Simulation summary

Compound, Space group, Method, Average distance from the Ga site to its 6 nearest neighbors [angstrom]
Ga3WMo2O12, "C2/m, no. 12", r2SCAN, 1.980
GaScY2N4, "C2/m, no. 12", PBEsol, 2.266